Compound & Method & Remark & Result \\
\hline
C2/m In$_{2}$Si$_{2}$O$_{7}$ (010)/P6$_{3}$mc CdSe (10$\bar{1}$0) heterojunction & r²SCAN+rVV10 with HSE06 band edges & - & valence-band offset (In$_{2}$Si$_{2}$O$_{7}$ minus CdSe) -2.19 eV; conduction-band offset (In$_{2}$Si$_{2}$O$_{7}$ minus CdSe) 1.14 eV \\
P$\bar{4}$m2 Ga$_{2}$AsP (100) [zincblende (110)]/I$\bar{4}$2d ZnGeAs$_{2}$ (110) heterojunction & r²SCAN+rVV10 with dielectric-dependent hybrid r²SCAN band edges & not checked against measurements & valence-band offset (Ga$_{2}$AsP minus ZnGeAs$_{2}$) -0.31 eV; conduction-band offset (Ga$_{2}$AsP minus ZnGeAs$_{2}$) 0.56 eV \\
P$\bar{4}$m2 Si$_{3}$Ge (112) [diamond structure (110)]/F$\bar{4}$3m SiGe (110) heterojunction & HSE06 hybrid DFT & not checked against measurements & valence-band offset (Si$_{3}$Ge minus SiGe) -0.20 eV; conduction-band offset (Si$_{3}$Ge minus SiGe) -0.38 eV \\
R$\bar{3}$m KTbS$_{2}$ (10$\bar{1}$4)/Fm$\bar{3}$m NaBr (100) heterojunction & r²SCAN+rVV10 with HSE06 band edges & 4f levels left out & valence-band offset (KTbS$_{2}$ minus NaBr) 1.53 eV; conduction-band offset (KTbS$_{2}$ minus NaBr) -0.67 eV \\